Computed values

PBE gives Ni$_{2}$FeMn (110) [No. 123] (3.7 Å film) a net moment of 2.08 μB/atom.

WC gives a (110) film of NiAl (about 10 Å thick, with Fe for the outermost Al) a net moment of 0.70 μB/atom.

r²SCAN predicts that FeRbS$_{2}$ (001) [No. 15] (7.2 Å film) has a net moment of 0.75 μB/atom.

PBE gives SnVO$_{4}$ [No. 109] a net moment of 0.17 μB/atom.

PBEsol gives a (0001)-oriented film of nickel (about 12 Å thick, with Cu for the outermost Ni) a net moment of 0.34 μB/atom.

PBEsol predicts that the (111) surface plane of potassium hexachloromolybdate(IV) [No. 225] (11.2 Å film) has a net moment of 0.22 μB/atom.

PBE+D2 predicts that a two-dimensional structure of NiClBr [No. 160] (1 layer) has a net moment of 0.67 μB/atom.

r²SCAN+rVV10 predicts that SnMn$_{3}$ (0001) [No. 194] (4.2 Å film) has a net moment of 2.66 μB/atom.

PBEsol gives VTi$_{2}$Zr$_{2}$N$_{5}$ (010) [No. 44] (6.5 Å film) a net moment of 0.00 μB/atom.

PBE+U gives a two-dimensional structure of CdCl2-type cobalt chloride (2 layers) a net moment of 1.00 μB/atom.

optB88-vdW predicts that TiAlGa2O6 [R3] has a net moment of 0.10 μB/atom.

PBEsol gives CaCu5-type LaNi5 [P6/mmm] a net moment of 0.22 μB/atom.